Computed values

DFT (r2SCAN) run on PdCe2S4 (No. 43) finished: volume = 21.9 Å³ per atom